First-principles data

| Crystal | Method | Valence-band edge of Sr0.5Pb0.5Sn0.5Ti0.5O3 above that of KTa0.75Nb0.25O3 [eV] | Calculated bandgap of Sr0.5Pb0.5Sn0.5Ti0.5O3 [eV] | Calculated bandgap of KTa0.75Nb0.25O3 [eV] |
|---|---|---|---|---|
| Sr0.5Pb0.5Sn0.5Ti0.5O3/KTa0.75Nb0.25O3 on BaTiO3(001) | a dielectric-dependent hybrid + spin-orbit coupling | 0.706 | 3.816 | 3.445 |